DFT results

Zn-site Sn (4-fold site) in orthorhombic La2ScZn3Ga4 (space group C222) (1 in 9) was studied in r2SCAN, where its cell parameter a equals 6.194 angstrom, its lattice constant b equals 6.171 angstrom, its length of lattice vector c equals 10.97 angstrom, its mean dopant–neighbour distance over the 4 closest atoms equals 2.831 angstrom and its change in cell volume per atom equals 1.354 %.